DFT results

a-HfO₂ on monolayer MoS₂, O vacancy (charge 0; 1.1 Å into the amorphous HfO2 from the interface; nearest its centre are S at 0.6 Å, Hf at 2.0 Å and Hf at 2.3 Å) in a stack by PBEsol on HSE06+D3(BJ) geometries (remark: atoms' shifts narrowly missed their lab check; one small model of the interface; includes a wider rearrangement of the stack; atoms move off their sites) → initial-state S 2p binding-energy shift caused by the defect (one atom 3.8 Å from the defect's centre) -0.02 eV, initial-state O 1s binding-energy shift caused by the defect (one atom 3.8 Å from the defect's centre) 0.12 eV, initial-state O 1s binding-energy shift caused by the defect (one atom 4.1 Å from the defect's centre) 0.13 eV, initial-state S 2p binding-energy shift caused by the defect (one atom 4.1 Å from the defect's centre) -0.01 eV
a-Al₂O₃ on monolayer MoS₂, S vacancy (charge -2; spin moment 2 μB; 1.6 Å into the monolayer MoS2 from the interface; nearest its centre are Mo at 2.4 Å, Mo at 2.5 Å and Mo at 2.5 Å) in a stack by PBEsol on HSE06+D3(BJ) geometries (remark: atoms' shifts narrowly missed their lab check; one small model of the interface) → initial-state S 2p binding-energy shift caused by the defect (one atom 3.2 Å from the defect's centre, the higher in value of 2 sorts there) -0.81 eV, initial-state S 2p binding-energy shift caused by the defect (one atom 3.3 Å from the defect's centre) -0.85 eV, initial-state Mo 3d binding-energy shift caused by the defect (one atom 3.9 Å from the defect's centre) -0.78 eV, initial-state Mo 3d binding-energy shift caused by the defect (one atom 4.0 Å from the defect's centre) -0.76 eV, initial-state Mo 3d binding-energy shift caused by the defect (one atom 4.1 Å from the defect's centre) -0.74 eV, initial-state S 2p binding-energy shift caused by the defect (mean over 2 atoms 4.4 Å from the defect's centre) -0.89 eV